DFT results

| compound | symmetry | method | result | experiment |
|---|---|---|---|---|
| ScCoBi7 | C2/m | r2SCAN+rVV10 | density 9.57 g/cm³; energy above competing phases 100 meV/atom; cohesive energy 3.10 eV/atom; states at Fermi level 0.36 per eV per atom | - |
| InGe2Sb | I-42d | r2SCAN+rVV10 | volume 28.9 Å³ per atom | - |
| SbTeI | P3m1 | r2SCAN+rVV10 | calculated band gap 1.01 eV | SbTeI (phase not stated): optical gap = 1.28 eV (in the basal plane, E perpendicular to c) |
| Cu5FeSc2Ga3AlO13 | P3m1 | r2SCAN+U | energy of formation -2.07 eV per atom | - |
| IrN2O7 | Cm | r2SCAN+rVV10 | net moment 0.00 μB per atom | - |
| BiTi2O6 | P-62m | r2SCAN+rVV10 | density 6.01 g/cm³; energy above competing phases 277 meV/atom; cohesive energy 5.66 eV/atom; states at Fermi level 0.32 per eV per atom | - |
| CaNbO3(010) surface | Pnma | PBEsol | surface energy 1.38 J/m² | - |
| Al2Ge2O7 | P-1 | r2SCAN | net moment 0.00 μB per atom | - |
| BaTi2Bi2(105) surface | I4/mmm | r2SCAN | surface energy 0.69 J/m² | - |
| CuZr2N3 | P63/mmc | r2SCAN | shear modulus 54 GPa; Young's modulus 148 GPa | - |
| CuGaMoO5 | P21/c | r2SCAN | volume 11.7 Å³ per atom | - |
| Sc2Pd4GaGe | P4/mmm | r2SCAN | shear modulus 26.7 GPa; Young's modulus 75 GPa | - |
| As2O3 | Pna21 | HSE06+D3 | calculated band gap 5.07 eV | As2O3 (monoclinic, P21/c): band gap = 4.0 eV |
| VMn3C | Pm-3m | r2SCAN | calculated band gap 0.00 eV | - |
| MnSb2Se5 | P1 | r2SCAN+rVV10 | net moment 0.00 μB per atom | - |
| MnRh3Sb4 | C2/m | r2SCAN+rVV10 | energy of formation -0.46 eV per atom | - |